{"compound": "MgS2", "space_group": "Pnnm", "method": "DFT-HSE06", "computed bandgap energy [eV]": 3.09}
{"compound": "cinnabar (mercury(II) sulfide)", "system": "under uniaxial strain of +1.5% in the [0001] direction", "method": "GW (G₀W₀@HSE06)", "computed bandgap energy [eV]": 2.64, "experimental value": "unstrained HgS (P3121): band gap = 2.0 eV (red form)"}
{"compound": "RbBa2SbO", "space_group": "P4/mmm", "method": "DFT (LDA)", "remark": "doubtful: the gap is so narrow that the bands may be crossed or inverted", "computed bandgap energy [eV]": 0.06}
{"compound": "HfNb2Mo", "space_group": "Cmmm", "method": "DFT-HSE06", "computed bandgap energy [eV]": 0.00}
{"compound": "orthorhombic beryllium silicon nitride", "space_group": "Pna2_1", "system": "(001)-plane biaxial strain: +1.6%, cell clamped out of plane", "method": "DD-RSH-CAM", "computed bandgap energy [eV]": 7.65}
{"compound": "tetragonal Ga3PAs2", "space_group": "I-4m2", "system": "(001)-plane biaxial strain: +2.4%, cell clamped out of plane", "method": "WC", "computed bandgap energy [eV]": 0.30}
{"compound": "CuGeSb", "space_group": "P213", "method": "DFT-HSE06", "computed bandgap energy [eV]": 0.00}
{"compound": "orthorhombic barium calcium tin oxide (BaCaSnO4)", "space_group": "Cmcm", "method": "SCAN0", "computed bandgap energy [eV]": 5.48}
{"compound": "orthorhombic intermetallic Lu2Pt2Al", "space_group": "Immm", "method": "DFT-HSE06", "computed bandgap energy [eV]": 0.00}
{"compound": "rhombohedral intermetallic Nb2IrCo3", "space_group": "R-3m", "system": "with the lattice vectors of Zr2IrCo3", "method": "DFT-PBEsol", "computed bandgap energy [eV]": 0.00}
{"compound": "PtSeSO8", "space_group": "Cm", "method": "HSE06+D3(BJ)", "computed bandgap energy [eV]": 3.63}
{"compound": "trigonal hafnium platinum selenide (Hf3PtSe8)", "space_group": "P-3m1", "system": "(0001)-plane biaxial strain: -0.8%", "method": "MS-B86bl", "computed bandgap energy [eV]": 0.35}
{"compound": "trigonal Ge2P2Te5", "space_group": "P-3m1", "method": "DFT-r2SCAN", "computed bandgap energy [eV]": 0.22}
{"compound": "tetragonal silver aluminum ditelluride (AgAlTe2)", "space_group": "I-42d", "method": "DFT-PBEsol", "computed bandgap energy [eV]": 1.10, "experimental value": "band gap = 2.2 eV (chalcopyrite)"}
{"compound": "orthorhombic indium orthotantalate (InTaO4)", "space_group": "Cmmm", "system": "under uniaxial strain of +1% in the [100] direction", "method": "DFT (LDA)", "computed bandgap energy [eV]": 2.46}
{"compound": "Mg2ZnCdPt2O8", "space_group": "Imm2", "system": "+1% uniaxial strain along [010]", "method": "DFT-HSE06", "computed bandgap energy [eV]": 2.72}
{"compound": "rhombohedral intermetallic Lu2CoNi3", "space_group": "R-3m", "method": "DFT-HSE06", "computed bandgap energy [eV]": 0.00}
{"compound": "hexagonal barium copper arsenide (BaCuAs)", "space_group": "P-6m2", "system": "with the lattice vectors of BaCuP", "method": "AM05", "computed bandgap energy [eV]": 0.00}
{"compound": "tetragonal ZnCuAgGeTe4", "space_group": "I-4", "method": "DFT-HSE06", "remark": "doubtful", "computed bandgap energy [eV]": 0.34}
{"compound": "monoclinic diyttrium trisulfide (Y2S3)", "space_group": "C2/m", "method": "DFT-HSE06", "computed bandgap energy [eV]": 2.62, "experimental value": "Y2S3 (monoclinic, P21/m): band gap = 2.58 eV"}
{"compound": "ScInY2N4", "space_group": "Cm", "method": "DFT-r2SCAN", "computed bandgap energy [eV]": 1.38}
{"compound": "rhombohedral PbAs2Te4", "space_group": "R-3m", "method": "r²SCAN+rVV10", "computed bandgap energy [eV]": 0.61}
{"compound": "triclinic magnesium zinc cadmium oxide (Mg2Zn3CdO6)", "space_group": "P1", "method": "DFT-HSE06", "computed bandgap energy [eV]": 2.82}
{"compound": "Al3NAs2", "space_group": "I-4m2", "system": "+4.5% biaxial strain in the (001) plane", "method": "DFT-HSE06", "computed bandgap energy [eV]": 1.62}
{"compound": "Be2SSe", "space_group": "I-42d", "system": "at 8 GPa", "method": "DFT-HSE06", "computed bandgap energy [eV]": 3.53}
{"compound": "tetragonal intermetallic ScRh2Ni", "space_group": "P4/mmm", "method": "DFT-HSE06", "computed bandgap energy [eV]": 0.00}
{"compound": "VMo2", "space_group": "Cmcm", "method": "DFT-HSE06", "computed bandgap energy [eV]": 0.00}
{"compound": "Li2NaTaS4", "space_group": "P-42m", "system": "+4.5% biaxial strain in the (001) plane, other dimensions held", "method": "DFT-HSE06", "computed bandgap energy [eV]": 4.20}
{"compound": "CuAu-ordered copper aluminium disulphide", "method": "DSH", "computed bandgap energy [eV]": 3.45, "experimental value": "CuAlS2 (chalcopyrite, I-42d): band gap = 3.49 eV"}
{"compound": "orthorhombic carbon diselenide (CSe2)", "space_group": "Cmce", "system": "at 3 GPa", "method": "HISS", "computed bandgap energy [eV]": 2.36}
{"compound": "rock-salt cadmium monosulfide", "method": "DFT-r2SCAN", "computed bandgap energy [eV]": 0.75, "experimental value": "CdS (phase not stated): band gap = 2.4 eV (bulk macrocrystals)"}
{"compound": "ZrVSn", "space_group": "I4/mmm", "method": "r²SCAN+D3(BJ)-ATM+SOC", "computed bandgap energy [eV]": 0.00}